First-principles data

Formula, Space group, Case, observed, Theory, Remark, Surface energy γ [J/m²]
LaSeBr (010), Pnma, 6.8 Å thin film, -, DFT (PBE), -, 0.14
α-quartz SiO2, P3221, "(0001) surface, 12.7 Å film", "SiO2 (quartz, P3121): mean surface energy = 0.78 J/m² (powder)", PW91, doubtful: it includes the strain energy of another functional's geometry, 2.25